DFT results

With PBEsol on HSE06 geometries, we obtain for Li on Al's site in wurtzite AlN [P63mc] (charge -1, spin 1/2, about C3v symmetry, nucleus: Al with 4 N at 1.87 to 1.91 Å, 1.89 Å from the atom with the most spin, mean of 3 alike) a quadrupole coupling constant CQ(²⁷Al) of 5.29 MHz and a net unpaired spin inside the atomic Voronoi polyhedron of -0.001 electrons.
With PBEsol on HSE06 geometries, we obtain for O-site C next to O-site Cl (C_O–Cl_O) in corundum (Al2O3) (charge 0, spin 1/2, about C1 symmetry, nucleus: Al with 3 O at 1.76 to 1.87 Å, 1 C at 1.97 Å and 1 Cl at 2.19 Å, 1.97 Å from the atom with the most spin) a quadrupole coupling constant CQ(²⁷Al) of 11.1 MHz and a net unpaired spin inside the atomic Voronoi polyhedron of 0.023 electrons.
With DD-PBE0 on HSE06 geometries, we obtain for Hf-site Al next to Hf-site Ga (Al_Hf–Ga_Hf) in ordered Hf0.5Zr0.5O2 [Pc] (polar orthorhombic phase, Hf and Zr in alternate (001) planes, charge -1, spin 1/2, about C1 symmetry, nucleus: Al with 6 O at 1.85 to 2.04 Å, part of the defect, 1.85 Å from the atom with the most spin) (remark: this charge is never the stable one) a quadrupole coupling constant CQ(²⁷Al) of -6.19 MHz and a net unpaired spin inside the atomic Voronoi polyhedron of -0.009 electrons.
Calculations on Al on Zn's site next to Cu on Zn's site in wurtzite ZnO [P63mc] (charge +1, spin 1/2, about Cs symmetry, nucleus: Al with 4 O at 1.77 to 1.79 Å, part of the defect, 3.28 Å from the atom with the most spin) with DD-PBE0 on HSE06 geometries yield a quadrupole coupling constant CQ(²⁷Al) of -0.58 MHz and a net unpaired spin inside the atomic Voronoi polyhedron of 0.000 electrons.
Calculations on Al on Y's site next to Hf on Y's site in cubic Y2O3 [Ia-3] (charge 0, spin 1/2, on the Y site with 6 O at a mean 2.28 Å and the Y site with 6 O at a mean 2.28 Å, about C1 symmetry, nucleus: Al with 4 O at 1.81 to 1.88 Å, part of the defect, 3.37 Å from the atom with the most spin) with HSE06 yield a quadrupole coupling constant CQ(²⁷Al) of 14.0 MHz, an EFG asymmetry parameter η of 0.24, a net unpaired spin inside the atomic Voronoi polyhedron of 0.003 electrons, a PAW-sphere s spin population of the atom of 0.002 electrons and a spin-up minus spin-down p occupation in the atom's PAW sphere of 0.001 electrons.
Calculations on substitutional Al next to substitutional Mg (Al_C–Mg_C) in C [Fd-3m] (charge +1, spin 1, about C3v symmetry, nucleus: Al with 9 C at 1.78 to 2.11 Å and 1 Mg at 2.12 Å, part of the defect, 3.63 Å from the atom with the most spin) with HSE06 yield a quadrupole coupling constant CQ(²⁷Al) of 11.1 MHz, an EFG asymmetry parameter η of 0.00, a net unpaired spin inside the atomic Voronoi polyhedron of 0.002 electrons, a PAW-sphere s spin population of the atom of -0.001 electrons, a spin-up minus spin-down p occupation in the atom's PAW sphere of 0.002 electrons and an atomic d spin population ρd (PAW sphere) of 0.002 electrons.
Calculations on B-site Al next to antisite N on the B sublattice (Al_B–N_B) in h-BN [P63/mmc] (at the measured lattice, charge +1, spin 1/2, about C1 symmetry, nucleus: Al with 4 N at 1.74 to 2.04 Å, part of the defect, 2.75 Å from the atom with the most spin) with r2SCAN on HSE06 geometries (remark: the sign means little, as η is near 1) yield a quadrupole coupling constant CQ(²⁷Al) of 12.8 MHz.